First-principles data

Formula; Space group; Method; Wavenumber of the lowest-lying optical phonon at the Brillouin zone centre (negative if imaginary) [cm^-1]
HfPt; Pmma; PET-OMat-S (machine-learned potential); 40.47